orthorhombic intermetallic Sr$_2$Au$_3$CuGa$_4$ [C222, orthorhombic], neutral N interstitial defect (N$_{i}$), 30-atom cell | DFT-PBEsol | D(E) averaged from about 0.4 eV below to about 0.4 eV above E$_F$ 0.400 states/eV per atom
monoclinic intermetallic Ru$_3$Pt$_4$NiAl$_4$ [Cm, monoclinic] | DFT (LDA) | D(E) averaged from about 0.4 eV below to about 0.4 eV above E$_F$ 0.741 states/eV per atom
A15 Ta$_3$Au [Pm$\bar{3}$n, cubic], Fe substituting for Ta (Fe$_{Ta}$), 1 in 24 | r2SCAN+rVV10 | D(E) averaged from about 0.4 eV below to about 0.4 eV above E$_F$ 0.981 states/eV per atom | spin polarization P close to the Fermi level -6.04 % | cell spin magnetic moment 2.599 Bohr magnetons | largest on-site spin moment 2.676 Bohr magnetons
luzonite Cu$_3$AsS$_4$, Ni substituting for Cu (Ni$_{Cu}$) (site 1 of 2), 1 in 15 | hybrid DFT (HSE06) | D(E) averaged from about 0.4 eV below to about 0.4 eV above E$_F$ 0.072 states/eV per atom
tetragonal tantalum selenide (Ta$_2$Se) [P4/nmm, tetragonal], Re substituting for Ta (Re$_{Ta}$) (14-fold site), 1 in 16 | r2SCAN+D3(BJ) | D(E) averaged from about 0.4 eV below to about 0.4 eV above E$_F$ 0.577 states/eV per atom
rhombohedral lanthanum tin oxide (La$_6$SnO$_{12}$) [R$\bar{3}$, rhombohedral], neutral O-site vacancy (V$_{O}$) (next to 1 Sn), 38-atom cell | AM05 | D(E) averaged from about 0.4 eV below to about 0.4 eV above E$_F$ 0.869 states/eV per atom
tetragonal intermetallic HfTiAu$_{10}$Zn$_8$ [I4/mmm, tetragonal] | DFT (r2SCAN) (remark: doubtful) | D(E) averaged from about 0.4 eV below to about 0.4 eV above E$_F$ 0.321 states/eV per atom | HfAu$_5$Zn$_4$–TiAu$_5$Zn$_4$ mixing energy (P4/mmm endmembers as reference) -7.716 meV atom⁻¹
A15 V3Ge [Pm-3n], Pb substituting for V, 1 in 24 | vdW-DF-cx | D(E) averaged from about 0.4 eV below to about 0.4 eV above E$_F$ 0.975 states/eV per atom
SrIr2Ge2 [I4/mmm], Ag substituting for Ir, 1 in 10 | DFT (r2SCAN) | D(E) averaged from about 0.4 eV below to about 0.4 eV above E$_F$ 0.363 states/eV per atom
monoclinic Ag$_7$AuAlGeSb [Cm, monoclinic] | HSE12s | D(E) averaged from about 0.4 eV below to about 0.4 eV above E$_F$ 0.260 states/eV per atom
Mg2Pt5Sb [Pbam], neutral Sb vacancy, 32-atom cell | MS-B86bl | D(E) averaged from about 0.4 eV below to about 0.4 eV above E$_F$ 0.326 states/eV per atom
orthorhombic intermetallic Pd$_2$Au$_5$Ag [Pbam, orthorhombic], neutral Pd-site vacancy (V$_{Pd}$), 32-atom cell | DFT (LDA) | D(E) averaged from about 0.4 eV below to about 0.4 eV above E$_F$ 0.335 states/eV per atom
tetragonal intermetallic NbAu$_3$ [P4/mmm, tetragonal], Zn substituting for Au (Zn$_{Au}$) (next to 8 Au and 4 Nb), 1 in 24 | hybrid DFT (HSE06) | D(E) averaged from about 0.4 eV below to about 0.4 eV above E$_F$ 0.451 states/eV per atom
tetragonal intermetallic Sr$_2$Au$_3$Zn$_4$Sn [P$\bar{4}$m2, tetragonal], Ba substituting for Sr (Ba$_{Sr}$), 25% Ba | DFT (r2SCAN) | D(E) averaged from about 0.4 eV below to about 0.4 eV above E$_F$ 0.440 states/eV per atom
tetragonal intermetallic Ta$_4$NiAl [P4/mcc, tetragonal], neutral He interstitial defect (He$_{i}$), 24-atom cell | OFR2 | D(E) averaged from about 0.4 eV below to about 0.4 eV above E$_F$ 0.709 states/eV per atom
Mg2IrAl3 [R-3m], Mn substituting for Ir, 1 in 8 | DFT (LDA) | D(E) averaged from about 0.4 eV below to about 0.4 eV above E$_F$ 0.389 states/eV per atom | spin polarization P close to the Fermi level -3.06 % | cell spin magnetic moment 1.969 Bohr magnetons | largest on-site spin moment 2.043 Bohr magnetons